First-principles data

[sX-LDA] ordered MoTe1.5Se0.5, 2D sheet: theoretical VBM–CBM gap = 1.4 eV
[MACE-MPA-0+D3(BJ) (machine-learned potential)] ScCuOS (space group R-3m): G_VRH = 56.76 GPa, aggregate Young's modulus Y (VRH) = 148.2 GPa, elastic stiffness coefficient c11 = 208.2 GPa, elastic stiffness coefficient c12 = 118.1 GPa, elastic stiffness coefficient c13 = 80.63 GPa, elastic stiffness coefficient c33 = 179.5 GPa
[r2SCAN] YCu4As2 (space group P42/mnm): cell length a = 7.391 angstrom, unit-cell parameter c = 3.922 angstrom, crystallographic density Dx = 7.642 g/cc, average nearest-neighbor distance = 2.491 angstrom, minimum atomic pair distance r_min = 2.413 angstrom
[SevenNet-l3i5 (machine-learned potential)] Fe4AsPO11 (space group P1) (remark: not the ground state): G_VRH = 55.27 GPa, aggregate Young's modulus Y (VRH) = 141.4 GPa, maximum zone-centre vibrational frequency of the computational cell = 992.2 cm-1, enthalpy of mixing ΔH_mix from the P-1 end members Fe4As2O11 and Fe4P2O11 = 4.195 meV/atom, Poisson's ratio from the Hill-averaged bulk and shear moduli = 0.279, longitudinal wave velocity of the polycrystalline aggregate = 6.474 km s⁻¹